[HSE06 hybrid DFT] Sn2Si3Ge3 [Pm], +2% uniaxial strain along [001]: calculated smallest direct gap = 0.394 eV
[B3PW91] ordered Cs0.6Li0.4I [Imm2]: calculated smallest direct gap = 5.056 eV
[GGA-PBEsol] PbSnSi2O8 [Cmm2], constrained to the SnGeSi2O8 lattice (remark: doubtful): calculated smallest direct gap = 1.959 eV
[vdW-DF-C09] YScIn2N4 [P2/m]: calculated smallest direct gap = 1.970 eV
[optB86b-vdW] NbTaSn2O7 [Cm], uniaxial [001] strain of +3%: calculated smallest direct gap = 1.949 eV
[AM05] SrLi2GeSe2S2 [Fmm2]: calculated smallest direct gap = 1.681 eV
[HSE06+D3(BJ)] PdGeS4 [C2/m]: calculated smallest direct gap = 1.591 eV
[TASK] ordered Ge0.125Si0.875 [P-4m2], uniaxial [001] strain of -1.5%: calculated smallest direct gap = 0.942 eV